Calculated properties

* AgAu3Hg4S4 in P-1: DFT-r2SCAN formation energy -0.17 eV/atom